First-principles data

With DFT-PBEsol, we obtain for H4CrNBr3 (#173) an enthalpy of formation of -0.67 eV/atom.

With DFT-r2SCAN, we obtain for In2SnS5 (#1) an enthalpy of formation of -0.53 eV/atom.

With MACE-MPA-0 (machine-learned potential), we obtain for Mn3FeRu12 (#229) an enthalpy of formation of 0.11 eV/atom.

Calculations on YPdAu4 (#216) with SevenNet-0 (machine-learned potential) yield an enthalpy of formation of -0.46 eV/atom.

With DFT (LDA), we obtain for Ni2AuTe6 (#162) an enthalpy of formation of -0.22 eV/atom.

With DFT-PBEsol, we obtain for Mn3P (#63) (remark: not the ground state) an enthalpy of formation of -0.44 eV/atom.

With DFT-r2SCAN, we obtain for RbHgNO3Cl2 (#194) an enthalpy of formation of -0.95 eV/atom.

With r²SCAN+D3(BJ)-ATM, we obtain for benzonitrile (#7) an enthalpy of formation of 0.14 eV/atom.

With OFR2, we obtain for CrMnPt4Al2 (#123) (remark: not the ground state) an enthalpy of formation of -0.68 eV/atom.

With DFT (LDA), we obtain for Y2Pt4CdGa (#164) (remark: doubtful: it includes the strain energy of another functional's geometry) an enthalpy of formation of -0.93 eV/atom.

Calculations on Y3ScGeBiSe2 (#6) with DFT (LDA) (remark: doubtful: it includes the strain energy of another functional's geometry) yield an enthalpy of formation of -1.38 eV/atom.

With PET-OMat-S (machine-learned potential), we obtain for MgZnPb (#194) an enthalpy of formation of 0.05 eV/atom.